Simulation summary

A neutral O interstitial in MoAl2 [#123] (supercell of 36 atoms, under aluminum-rich conditions) was studied in DFT-PBE, where its ΔEf equals -2.96 eV. Within DFT-HSE06, a sheet of indium(II) sulfide is found to have a calculated largest energy gap near the Fermi level of 2.935 eV and a calculated occupied-unoccupied gap of 2.935 eV. A neutral Ge vacancy in diamond-cubic Ge [Fd-3m] (32-atom cell, from the pure elements) was studied in DFT (LDA), where its ΔEf equals 2.70 eV. Measurements on Ge (Fd-3m) find a vacancy formation energy of 192.9 kJ/mol. The (001) surface of Ag2Se [P212121] (7.7 Å film) was studied in DFT-PBE, where its ionization potential (IP) equals 5.05 eV.